Calculated properties

Formula; Space group; Case; Functional; Result
BaBi4O6Br2; No. 139; N_O defect (next to 2 Bi), site fraction 1/12; r2SCAN+D3(BJ)-ATM; density of states within about 0.4 eV of the Fermi level 0.149 states/eV per atom
Sr2Ca3Pd2; No. 2; -; r2SCAN meta-GGA; "lattice constant a 4.190 Å; lattice constant b 6.815 Å; lattice constant c 9.285 Å; density 3.684 g/cm³; mean distance to the nearest neighbour 3.033 Å; mean distance from Pd to its 9 nearest neighbours 3.305 Å"